Simulation summary

Task: estimate the r2SCAN result for BaBiAs2 (C2/m).
Answer: magnetization M 0.00 μB per atom

Q: What does r2SCAN give for Fe2Nb4O13 (Cmmm)?
A: The mass density is 4.61 g/cm^3, the decomposition energy ΔE_d (compound minus competing phases) is 71 meV per atom and the cohesive energy E_c is 6.29 eV atom⁻¹.

Q: What does r2SCAN give for cubic YLiCs2F6 (No. 225)?
A: The modulus of rigidity is 11 GPa and the E is 31 GPa.

Task: estimate the r2SCAN result for monoclinic Ga2Mg2O5 (No. 12).
Answer: volume per atom 10.0 A^3/atom